Simulation summary

MgAu₃ (No. 139) was studied in rMS-RPBEl, where its density of states within about 0.2 eV of the Fermi energy equals 0.298 states/eV per atom and its mean Fermi velocity ⟨vF⟩ equals 11.19 10⁵ m/s.
Within r²SCAN, RhCu₂Al₄ (No. 65) is found to have a formation energy per atom of -0.54 eV per atom.
Within SevenNet-0 (machine-learned potential), TaVIr₆Al₄ (No. 139) (under uniaxial strain of +2.4% in the [001] direction, other dimensions fixed) is found to have a total energy per atom referenced to zero strain of 5.960 meV atom⁻¹ and a uniaxial stress (+ tensile, − compressive) of 5.345 GPa.
Within WC, SrPtZn (No. 187) is found to have a formation energy per atom of -0.66 eV per atom.
4H-stannic sulfide (-3.6% [11-20] uniaxial strain) was studied in HSE06+D3(BJ), where its computed Eg (direct) equals 2.407 eV. Measurements on unstrained SnS2 (CdI2 type (C6), P-3m1) find a smallest direct gap of 2.88 eV (direct transition, optical absorption).
Within LDA, Ta5Rh (P4/mmm) (+2% biaxial strain in the (001) plane, other dimensions held) is found to have a computed band gap of 0.00 eV.
In₂ZrCl₆ (No. 164) was studied in LDA, where its lowest zone-centre optic mode frequency (negative when imaginary) equals -39.84 cm⁻¹.
Within HSE06, Y₃GaN (No. 221) is found to have a computed band gap of 0.00 eV.